- bare (110) face of molybdenum, butyl(dimethylamino)dimethylsilane adsorbed, cell footprint 1.12 nm²: r2SCAN+rVV10 (remark: crowded by its periodic images) d_min(N_molecule–Mo_surface) 2.43 angstrom, percentage elongation of the most stretched Si-N bond of the adsorbate 5 %, net Bader charge on the adsorbed molecule -0.17 e